[CrO3(O2)]2− in water, tetrahedral, singlet, ligand bound by 1 O; ligand, in any protonation state: peroxide by ωB97M-V/SMD//B3LYP-D4 with no outer waters → Wiberg bond order from Cr to the ligand's O 0.82, lowest Wiberg bond order from Cr to oxo 1.45, highest Wiberg bond order from Cr to oxo 1.53